Task: estimate the rev-vdW-DF2 result for *CH3CH2I → *CH3CHI + *H on Ru(0001) predosed with chlorine to 5.9 atoms nm⁻² (surface cell area 1.02 nm²) (remark: this method missed its lab check on clean surfaces' barriers; the barrier may be too high, as the path starts above the reactants' lowest state).
Answer: barrier height from the adsorbed reactant to the transition state 0.95 eV and activation energy of the reverse reaction from the separately adsorbed products 0.65 eV

Task: estimate the RPBE//r²SCAN+rVV10 result for the reaction SiF4(g) → SiF3* + F* (dissociative adsorption; SiF3 goes to the Si rest atom and F to the Si adatom) at an adatom and the nearest rest atom (bare Si and bare Si) on Si(111)-(2×2) with adatoms, clean (1.54 nm² supercell) (remark: r2SCAN+rVV10 missed its lab check on barriers).
Answer: ΔE‡ relative to the adsorbed reactants 0.54 eV, TS energy relative to isolated reactants 0.63 eV, reverse activation energy 1.83 eV and overall reaction barrier, taken as the largest uphill energy difference from any earlier to any later state 0.63 eV

Task: estimate the PBEsol on r²SCAN geometries result for Cr migration by the interstitial mechanism in NbC in Fm-3m (remark: not checked against measurements; the ideal crystal is unstable in this method).
Answer: barrier to long-range 3D migration 1.24 eV and dissolution energy of Cr at the rate-limiting saddle point (reference: bulk chromium) 7.13 eV

Task: estimate the HSE06 on r²SCAN geometries result for the recoil ejection of H from the surface of single-layer MoS2 loaded with 1.4 nm⁻² of added H (1.40 nm² slab at 0 K, outermost H launched along the outward normal, 1 bond to substrate S) (remark: not checked against measurements).
Answer: energy to remove a neutral H atom to infinity without relaxation 1.09 eV

Q: What does PBEsol give for the band of the Ga-O stretch of OH bonded to Ga (one mode per cell) at the reacting site before the step O-SnMe3* + H2O → O-SnMe2(OH)* + CH4 (earlier: SnMe4 binds at O-H and loses Me as CH4) on amorphous InGaZnO4 with a surface OH density of 6.9 nm⁻² (cell area 1.2 nm²) (remark: not checked against measurements; one small patch, and a learned potential made the glass)?
A: The I_IR per cell (E ⊥ surface) is 11 km/mol.

Q: What does LAK on r²SCAN geometries give for c-SrTiO3:Zr (Pm-3m) with Zr_Ti on 6.25% of Ti sites, 1.0×10²¹ cm⁻³ (periodic dopants in charge state q = 0, undoped lattice parameters from r2SCAN, w/o SOC) (remark: the same calculation in HSE06 missed its lab check; forms that distort the whole host were lower)?
A: The calculated ΔE_g on doping (host-like band edges) is 0.067 eV.

Task: estimate the HSE06 on r²SCAN geometries result for an O atom (bonded to 3 Zn; to 1 In and 3 Zn without the defect; 1.69 Å from the defect) at interstitial H (charge -1; as a hydroxyl; nearest metals Zn at 2.5 Å, Zn at 2.6 Å, Zn at 2.6 Å, Zn at 2.7 Å and In at 2.7 Å) in amorphous In-Zn oxide (In:Zn = 1:5) (remark: such values missed their lab check; a learned potential made the glass; it may ionize in a larger cell; metals trap two of the electrons, and in HSE06 such forms are almost never as stable as charge +1; includes a lasting rearrangement of the glass).
Answer: ¹⁷O quadrupolar coupling constant C_Q 2.57 MHz

Task: estimate the TASK on r²SCAN+rVV10 geometries result for a shorted capacitor of polar (Pca21) Hf0.5Zr0.5O2 (001) between Pt(111) electrodes (8 cation planes thick, ordered alloy, fcc Pt strained to fit the film, abrupt single-domain model, polarization counted from cubic fluorite) (remark: the same calculation in r2SCAN+rVV10 missed its lab check; the electrode is strained by up to 5.7%; an electrode reconstructed; includes any change in the interface's bonding).
Answer: electron barrier with polarization pointing away from the electrode minus that with it pointing toward the electrode -0.42 eV

Q: What does r2SCAN give for C_O with added H near the a-SiO2/a-InGaZnO4 interface (distance from interface 2 into the amorphous InGaZnO4: 6.7 Å) (remark: one site in one model; one charge is only metastable; the glass itself may hold the carrier; the passivant doesn't stay bonded at the defect; includes a wider rearrangement of the stack; an unsure charge correction; the same calculation in HSE06 missed its lab check)?
A: The Fermi level above the amorphous InGaZnO4 VBM at which charge states +5 and +4 have equal formation energy is 2.07 eV.

Task: estimate the r²SCAN+rVV10 result for zinc-blende-type ZnS alloyed with Cd at a cation fraction of 50% (zero stress, one Zn24Cd24S48 special quasirandom structure (SQS)) (remark: not checked against measurements).
Answer: energy relative to the wurtzite phase -3.0 meV per formula unit

Q: What does r2SCAN give for interstitial C near the interface of nitrided SiO2 on the polar faces of 4H-SiC (2.2 Å into the amorphous SiO2 from interface 2, the C face, (000-1), of 4H-SiC against nitrided SiO2, bonded to 1 O + 1 Si at charge +2, bonded to 1 O + 2 Si at charge -2) (remark: one site in one model; includes a wider rearrangement of the stack; its rebonding leaves an atom further out short of a bond; the defect moves or rebonds away from this site; not converged with the cell's size; the same calculation in HSE06 missed its lab check)?
A: The effective correlation energy U for defect charge q = 0 is 2.54 eV and the effective correlation energy U for defect charge q = -1 is 0.06 eV.

Task: estimate the result of a mean-field microkinetic model on r²SCAN+rVV10//rev-vdW-DF2 (worse than guessing on published processes) for thermal ALD of Ti5Si3 on Si/Ti-terminated Ti5Si3(0001) from TiCpCl3, then SiH3Cl (doses: 10 Pa for 2 s then 100 Pa for 10 s, with 5 s purges) (remark: this model missed its lab check; the model has no sink for the precursor's carbon, so any that stays limits growth; no growth of Ti5Si3, with solid SiC favoured; that may be false, as this functional puts deposition too far uphill).
Answer: net per-cycle Si growth at 300 °C 0.00 atoms/nm², net per-cycle Ti growth at 300 °C 0.00 atoms/nm², net per-cycle Si growth at 400 °C 0.00 atoms/nm² and net per-cycle Ti growth at 400 °C 0.00 atoms/nm²

Q: What does r2SCAN give for erbium-doped Hf0.5Zr0.5O2 in the polar Pca2_1 phase, Er on 6.25% of cation sites with compensating V_O on 1.56% of O sites ((111) film, in-plane biaxial strain 0%, a single quasi-random Hf15Zr15Er2O63 configuration, best (lowest) unconstrained path found for reversing P in 32 f.u.) (remark: not checked against measurements)?
A: The energy barrier to polarisation reversal, ΔE_b is 42.6 meV per formula unit.

Q: What does r2SCAN give for one F atom captured by the Nb monovacancy in diniobium nitride in P-31m, no. 162 (vacancy creation plus F insertion beside 3 Nb and 3 N, HF dissociating to supply F and give off H2, removed Nb at the pure element's chemical potential) (remark: not checked against measurements)?
A: The solution energy E_sol excluding zero-point energy is 2.52 eV and the zero-point-corrected energy of solution ΔE_sol is 2.47 eV.

Task: estimate the HSE06 result for C on Si's site next to a vacancy of O in α-quartz SiO2 in P3221 (net spin 0 μB at charge -2 and 1 μB at charge -3, in a metastable form at charge -2) (remark: it has rearranged away from the named sites; an unsure charge correction; from an extrapolated curve; such values missed their lab check).
Answer: E_rel (q = -3, from the q = -2 geometry) 4.04 eV

Q: What does r²SCAN+rVV10 give for Sn at the Mo(110)/bilayer graphene coincidence interface (substitution on the most open Mo site at one solute atom per 1.12 nm², 16:22 surface-cell supercell, twisted 6.2°, graphene strained by -0.1% and -2.6%) (remark: not checked against measurements; an idealized interface, with no sites tried inside the graphene)?
A: The ΔE_seg (bulk Mo substitutional reference, negative = exothermic segregation) is -1.61 eV.

Task: estimate the PBEsol result for S diffusion along the coincidence interface of Cu(111) with N-terminated wurtzite AlN(000-1) (periodic interface cell with 13:9 surface cells, 13.9° between the lattices, AlN strain -2.2% × -2.2%) (remark: the same calculation in r2SCAN missed its lab check; an idealized interface; the cell's two interfaces act on each other across the thin layer).
Answer: S_Cu–V_Cu pair migration barrier along [-101] 1.23 eV, S_Cu–V_Cu pair migration barrier along [1-21] 1.23 eV, S interstitial(cy) migration barrier along [-101] 0.54 eV and S interstitial(cy) migration barrier along [1-21] 0.54 eV

Q: What does LAK on r²SCAN geometries give for an O atom (bonded to 2 Ga and 1 Zn; 3.20 Å from the defect) (the higher in coupling of 2 such) at an O vacancy (charge +2; the missing O was bonded to 3 Ga; nearest metals Ga at 1.9 Å, Ga at 1.9 Å, Ga at 2.1 Å, Ga at 3.2 Å and Zn at 3.5 Å) in amorphous gallium-zinc oxide (2:1 Ga:Zn) (remark: such values missed their lab check; a learned potential made the glass; includes a lasting rearrangement of the glass)?
A: The ¹⁷O quadrupolar coupling constant C_Q is 4.99 MHz.

Q: What does harmonic transition-state theory on rev-vdW-DF2 give for the reaction Ni(CH2CHCH2)(Cp)* → Ni(cyclo[CCHCHCHCH])(CH2CHCH2)* + H* on Si-terminated NiSi2(111) precovered with 7.8 Cl per nm² (1.15 nm² cell) (remark: this method missed its lab check on clean surfaces' barriers; the surface itself rearranges; the layer rearranges into a higher form than its reference, and a lower one may exist; a lower path may have been missed; may be too fast, as any rise to the separated fragments isn't counted)?
A: The log10 of the forward rate coefficient in s⁻¹ at 200 °C is -10.4, the log10 of the forward rate coefficient in s⁻¹ at 300 °C is -6.6, the log10 of the forward rate coefficient in s⁻¹ at 400 °C is -3.9 and the log₁₀ of the reaction probability per gas-surface collision at 300 °C, without blocking by the layer is -18.2.

Q: What does LAK on r²SCAN geometries give for MgZnO2 (space group 26, Pmc2₁) with an Nb concentration of 6.6×10²⁰ cm⁻³ on Mg sites (3.12% of them) (non-SOC calculation, ordered alloy host at its undoped r2SCAN lattice constants, periodic neutral impurity array) (remark: not checked against measurements; one dopant per cell can't show mixed charge states)?
A: The number of conduction-band electrons per donor is 1.

Q: What does LAK on r²SCAN geometries give for β-Ga2O3 (C2/m) with Re on 4.17% of the Ga sites (1.6×10²¹ cm⁻³) (periodic array of neutral dopants, site beside 6 O, at the undoped r2SCAN lattice, site symmetry m, no spin-orbit coupling) (remark: the same calculation in HSE06 missed its lab check; dopant states pin the Fermi level, so the carrier count is an estimate)?
A: The optical bandgap increase with E_F raised rigidly in the undoped host bands to give the same electron count is 0.540 eV, the optical effective mass for the same electron doping modeled by a rigid Fermi-level shift in the undoped host is 0.347 m₀ and the bare plasma energy for the same number of electrons in the rigid bands of the undoped host is 1.09 eV.

Q: What does HSE06 give for an H interstitial defect near the Si3N4–GaN(1-100) interface (5.8 Å into the GaN from interface 2, bonded to 1 Ga + 1 N at charge +1, bonded to 3 Ga at charge -1) (remark: one site in one model; the H stays a proton, with its electrons on the stack's own atoms; this method missed its lab check)?
A: The isotropic HFCC (69Ga) of the atom with the largest spin population, charge state 0 is 2071.4 MHz.

Q: What does TASK on r²SCAN geometries give for InSb (F-43m) with Ge on 6.25% of the In sites (9.0×10²⁰ cm⁻³) (periodic array of neutral dopants, at the undoped r2SCAN+rVV10 lattice, no spin-orbit coupling) (remark: the same calculation in HSE06 missed its lab check; the sampled k-points may miss some valleys)?
A: The absorption-edge upshift ΔE (undoped host + jellium, same electron concentration n) is 1.194 eV, the optical effective mass for the same electron doping modelled by a uniform neutralising background instead of dopants is 0.213 m₀ and the unscreened Drude plasma energy with the dopants replaced by jellium at the same free-electron density is 2.41 eV.

Task: estimate the r²SCAN ΔSCF on r²SCAN+rVV10 geometries result for a Si atom (in ClH2Si; bonded to 2 H and Cl, and to O of the surface) of reacted SiH2Cl2 (split into ClH2Si (on La and O) and Cl (on La)) on adsorbate-free hexagonal La2O3(0001) (0.83 nm⁻² coverage) (remark: its lab check passed, but had no case like this; other products may be lower; a little less sure, as it converged slowly).
Answer: E_B(Si 2p3/2) (adsorbate-free surface E_vac = 0, calibrated to one experimental line) 106.46 eV